DFT results

| Crystal | Symmetry | Theory | Remark | Result |
|---|---|---|---|---|
| monoclinic MnRuLaSi₂ | C2, #5 | MACE-MPA-0 (machine-learned potential) | - | Voigt–Reuss–Hill shear modulus 56.20 GPa; polycrystalline Young's modulus (Hill) 142.4 GPa; highest Γ-point phonon frequency of the simulation cell 332.3 cm^-1; energy relative to the ordered I4̄m2 structure 0.530 meV atom⁻¹; Poisson's ratio (Hill) 0.267; longitudinal sound velocity vl (polycrystalline) 5.197 km/s |
| MnFe5Ga4 | P4/mmm | PET-OMat-S (machine-learned potential) | - | Voigt–Reuss–Hill shear modulus 60.97 GPa; polycrystalline Young's modulus (Hill) 163.3 GPa; elastic stiffness constant C11 204.3 GPa; elastic stiffness constant C12 157.4 GPa; elastic stiffness constant C13 150.8 GPa; elastic stiffness constant C33 198.0 GPa |
| hexagonal Al₆Ga₂Ir | P6̄2m, #189 | MACE-MPA-0 (machine-learned potential) | - | Voigt–Reuss–Hill shear modulus 24.28 GPa; polycrystalline Young's modulus (Hill) 67.11 GPa; elastic stiffness constant C11 139.5 GPa; elastic stiffness constant C12 82.79 GPa; elastic stiffness constant C13 79.63 GPa; elastic stiffness constant C33 103.5 GPa |
| cubic Ir₂ScHf | Pm3̄m, #221 | MACE-MPA-0 (machine-learned potential) | - | Voigt–Reuss–Hill shear modulus 33.33 GPa; polycrystalline Young's modulus (Hill) 93.70 GPa; highest Γ-point phonon frequency of the simulation cell 266.2 cm^-1; energy relative to the ordered Fm3̄m structure -1.222 meV atom⁻¹; Poisson's ratio (Hill) 0.406 |
| tetragonal NpNa₄O₅ | I4/m, #87 | SevenNet-0 (machine-learned potential) | - | Voigt–Reuss–Hill shear modulus 29.88 GPa; polycrystalline Young's modulus (Hill) 73.87 GPa; elastic stiffness constant C11 59.29 GPa; elastic stiffness constant C12 30.47 GPa; elastic stiffness constant C13 34.25 GPa; elastic stiffness constant C33 129.4 GPa |
| monoclinic Se₂I | C2/m, #12 | rev-vdW-DF2 | - | Voigt–Reuss–Hill shear modulus 8.07 GPa; polycrystalline Young's modulus (Hill) 21.43 GPa; Poisson's ratio (Hill) 0.328 |
| MgSn4S5 | I4/m | MACE-MPA-0 (machine-learned potential) | doubtful: the cell is unstable against strain in DFT | Voigt–Reuss–Hill shear modulus 8.69 GPa; polycrystalline Young's modulus (Hill) 24.13 GPa; elastic stiffness constant C11 52.68 GPa; elastic stiffness constant C12 16.25 GPa; elastic stiffness constant C13 26.85 GPa; elastic stiffness constant C33 100.1 GPa |
| WMoCr2C2 | Pm | SevenNet-l3i5 (machine-learned potential) | - | Voigt–Reuss–Hill shear modulus 68.49 GPa; polycrystalline Young's modulus (Hill) 190.1 GPa; Poisson's ratio (Hill) 0.388; longitudinal sound velocity vl (polycrystalline) 6.133 km/s; transverse elastic wave velocity in the polycrystal 2.625 km/s; Debye characteristic temperature from elastic data 393.0 K |
| trigonal IrKTe₂ | P3̄m1, #164 | Hartree-Fock+SOC | - | Voigt–Reuss–Hill shear modulus 31.58 GPa; polycrystalline Young's modulus (Hill) 77.01 GPa; elastic stiffness constant C11 119.7 GPa; elastic stiffness constant C12 26.76 GPa; elastic stiffness constant C13 17.95 GPa |
| tetragonal InCs₂F₅ | P4/mmm, #123 | DFT (PBEsol) | - | Voigt–Reuss–Hill shear modulus 10.96 GPa; polycrystalline Young's modulus (Hill) 28.04 GPa; elastic stiffness constant C11 31.23 GPa; elastic stiffness constant C12 5.50 GPa; elastic stiffness constant C13 13.01 GPa |
| trigonal AlMoTiC | P3̄m1, #164 | PET-OMat-S (machine-learned potential) | - | Voigt–Reuss–Hill shear modulus 113.5 GPa; polycrystalline Young's modulus (Hill) 274.5 GPa; elastic stiffness constant C11 294.9 GPa; elastic stiffness constant C12 76.15 GPa; elastic stiffness constant C13 88.10 GPa; elastic stiffness constant C33 324.4 GPa |
| hexagonal Laves phase Co₃Mn₂Ge | - | PET-OMat-S (machine-learned potential) | - | Voigt–Reuss–Hill shear modulus 44.01 GPa; polycrystalline Young's modulus (Hill) 119.0 GPa; elastic stiffness constant C11 198.4 GPa; elastic stiffness constant C12 121.8 GPa; elastic stiffness constant C13 82.99 GPa; elastic stiffness constant C33 240.0 GPa |
| L12 Pd₃Ti | Pm3̄m, #221 | MACE-MPA-0 (machine-learned potential) | - | Voigt–Reuss–Hill shear modulus 96.34 GPa; polycrystalline Young's modulus (Hill) 247.9 GPa; elastic stiffness constant C11 296.1 GPa; elastic stiffness constant C12 142.5 GPa; elastic stiffness constant C44 112.1 GPa; Poisson's ratio (Hill) 0.287 |
| tetragonal InZn₂PN₄ | I4̄, #82 | DFT (PBEsol) | - | Voigt–Reuss–Hill shear modulus 84.15 GPa; polycrystalline Young's modulus (Hill) 217.6 GPa; elastic stiffness constant C11 245.8 GPa; elastic stiffness constant C12 129.4 GPa; elastic stiffness constant C13 143.8 GPa |
| monoclinic TaZn₂N₃ | C2/m, #12 | SevenNet-0 (machine-learned potential) | - | Voigt–Reuss–Hill shear modulus 52.25 GPa; polycrystalline Young's modulus (Hill) 143.7 GPa; Poisson's ratio (Hill) 0.375; longitudinal sound velocity vl (polycrystalline) 5.287 km/s; transverse elastic wave velocity in the polycrystal 2.365 km/s; Debye characteristic temperature from elastic data 363.0 K |
| rhombohedral NiPt₂Co₅ | R3m, #160 | PET-OMat-S (machine-learned potential) | - | Voigt–Reuss–Hill shear modulus 100.6 GPa; polycrystalline Young's modulus (Hill) 260.0 GPa; elastic stiffness constant C11 386.3 GPa; elastic stiffness constant C12 148.0 GPa; elastic stiffness constant C13 112.0 GPa; elastic stiffness constant C33 364.8 GPa |
| tetragonal PdPtCo₂ | P4/nmm, #129 | EAM (force field) | - | Voigt–Reuss–Hill shear modulus 60.96 GPa; polycrystalline Young's modulus (Hill) 166.2 GPa; elastic stiffness constant C11 311.9 GPa; elastic stiffness constant C12 140.7 GPa; elastic stiffness constant C13 182.4 GPa; elastic stiffness constant C33 211.5 GPa |
| trigonal ordered Cs₀.₅K₀.₅ZnBi | P3̄m1, #164 | DFT (PBEsol) | - | Voigt–Reuss–Hill shear modulus 14.00 GPa; polycrystalline Young's modulus (Hill) 34.83 GPa; elastic stiffness constant C11 61.41 GPa; elastic stiffness constant C12 26.01 GPa; elastic stiffness constant C13 6.89 GPa; elastic stiffness constant C33 26.89 GPa |
| rhombohedral ZnHg₂BeTe₄ | R3m, #160 | PET-MAD-S 1.6 (machine-learned potential) | - | Voigt–Reuss–Hill shear modulus 18.35 GPa; polycrystalline Young's modulus (Hill) 48.29 GPa; elastic stiffness constant C11 66.23 GPa; elastic stiffness constant C12 28.64 GPa; elastic stiffness constant C13 28.72 GPa; elastic stiffness constant C33 92.58 GPa |
| monoclinic CuPdRh₆ | C2, #5 | PET-OMAD-S (machine-learned potential) | - | Voigt–Reuss–Hill shear modulus 127.5 GPa; polycrystalline Young's modulus (Hill) 327.7 GPa; highest Γ-point phonon frequency of the simulation cell 245.4 cm^-1; energy measured from that of the C2/m ordering with an unlike-pair fraction of 50% 0.060 meV atom⁻¹; Poisson's ratio (Hill) 0.285; longitudinal sound velocity vl (polycrystalline) 5.888 km/s |
| tetragonal GaAu₃Sr | P4/nmm, #129 | SevenNet-0 (machine-learned potential) | - | Voigt–Reuss–Hill shear modulus 11.60 GPa; polycrystalline Young's modulus (Hill) 32.59 GPa; elastic stiffness constant C11 59.00 GPa; elastic stiffness constant C12 50.04 GPa; elastic stiffness constant C13 68.13 GPa; elastic stiffness constant C33 107.1 GPa |
| monoclinic C₇H₃F₂As | P2₁/m, #11 | rVV10 | - | Voigt–Reuss–Hill shear modulus 3.28 GPa; polycrystalline Young's modulus (Hill) 8.85 GPa; Poisson's ratio (Hill) 0.350 |
| P2-CoNaO₂ | - | PET-OMat-S (machine-learned potential) | - | Voigt–Reuss–Hill shear modulus 80.08 GPa; polycrystalline Young's modulus (Hill) 200.6 GPa; elastic stiffness constant C11 297.6 GPa; elastic stiffness constant C12 81.78 GPa; elastic stiffness constant C13 62.52 GPa; elastic stiffness constant C33 222.0 GPa |
| tetragonal VCaO₂H | P4/mmm, #123 | SevenNet-l3i5 (machine-learned potential) | doubtful: it relaxed to a cell whose proportions differ from the given one's by over 8% | Voigt–Reuss–Hill shear modulus 37.65 GPa; polycrystalline Young's modulus (Hill) 104.6 GPa; highest Γ-point phonon frequency of the simulation cell 1994 cm^-1; Poisson's ratio (Hill) 0.389; longitudinal sound velocity vl (polycrystalline) 7.542 km/s; transverse elastic wave velocity in the polycrystal 3.213 km/s |